DFT results

1. monoclinic Ba2La2Ge4O13 (space group C2/c, No. 15): r2SCAN + SOC valence spin splitting 0.00 meV, valence spin splitting coefficient α 0.00 eV Å, conduction spin splitting 0.00 meV, conduction spin splitting coefficient α 0.00 eV Å
2. orthorhombic CsAgMgS2 (space group Cmme, No. 67): r2SCAN + SOC valence spin splitting 0.00 meV, valence spin splitting coefficient α 0.00 eV Å, conduction spin splitting 0.00 meV, conduction spin splitting coefficient α 0.00 eV Å
3. TlYTe2 (space group R-3m): r2SCAN + SOC valence spin splitting 0.00 meV, valence spin splitting coefficient α 0.00 eV Å, conduction spin splitting 0.00 meV, conduction spin splitting coefficient α 0.00 eV Å
4. monoclinic La2ScGaO6 (space group P2_1/c, No. 14): r2SCAN + SOC valence spin splitting 0.00 meV, valence spin splitting coefficient α 0.00 eV Å, conduction spin splitting 0.00 meV, conduction spin splitting coefficient α 0.00 eV Å
5. triclinic C15H11Cl2N3O2S (space group P-1, No. 2): r2SCAN + SOC valence spin splitting 0.00 meV, valence spin splitting coefficient α 0.00 eV Å, conduction spin splitting 0.00 meV, conduction spin splitting coefficient α 0.00 eV Å
6. monoclinic NaBiO2 (space group C2/c, No. 15): r2SCAN + SOC valence spin splitting 0.00 meV, valence spin splitting coefficient α 0.00 eV Å, conduction spin splitting 0.00 meV, conduction spin splitting coefficient α 0.00 eV Å
7. monoclinic RbBe2InF8 (space group C2/m, No. 12): r2SCAN + SOC valence spin splitting 0.00 meV, valence spin splitting coefficient α 0.00 eV Å, conduction spin splitting 0.00 meV, conduction spin splitting coefficient α 0.00 eV Å
8. tetragonal KBaSbO4 (space group I4mm, No. 107): r2SCAN + SOC valence spin splitting 0.00 meV, conduction spin splitting 0.00 meV, conduction spin splitting coefficient α 0.06 eV Å